Calculated properties

- gaseous CrO2(OEt), name: ethoxodioxochromium: ωB97M-V//ωB97X-D3(BJ) (remark: not checked against measurements) adiabatic electron affinity 2.68 eV
- gaseous Mg(OH)(dmap), name: (1-dimethylamino-2-propoxo)(hydroxo)magnesium: r2SCAN-D4//ωB97X-D3(BJ) (remark: not checked against measurements; the ion is at best metastable; a dipole-bound anion wouldn't show in this basis) adiabatic electron affinity 0.04 eV
- gaseous Ta(O)Me, name: methyloxotantalum: r2SCAN-D4//ωB97X-D3(BJ) (remark: not checked against measurements; lacks much of the ion's spin-orbit lowering) adiabatic electron affinity 1.15 eV
- gaseous ZrF4(AsH3), name: (arsine)tetrafluorozirconium: PBE0-D3(BJ)//ωB97X-D3(BJ) (remark: not checked against measurements; another form is lower in this method) electron affinity (adiabatic, anion in loosely held pieces) 0.44 eV, E(neutral) − E(anion) at the optimised anion geometry (weakly bound fragments) 2.08 eV